Crystal, Symmetry, System, Method, Softest optical mode frequency at q = 0 (negative if unstable) [cm⁻¹]
AgBiPI, R3m, -, PET-OMat-S (machine-learned potential), 46.55
CoPt2Ni, Pmmm, -, EAM (force field), 72.88
SrPbPBr, -, sheet, PET-OMat-S (machine-learned potential), 55.66
tetragonal ordered KCl0.2Br0.8, I4/mmm, -, PBEsol+D3, 24.01
tetragonal ZrHfGe2O8, P-4m2, -, MACE-MPA-0 (machine-learned potential), 60.64
trigonal AlGaAsSb, P3m1, "(0001) biaxial strain, ε = -1%", PET-OMAD-S (machine-learned potential), 51.90
WSe2, -, sheet, DFT-PBEsol, 160.3
trigonal Hg3S2Se, P3m1, -, MACE-MPA-0 (machine-learned potential), 20.85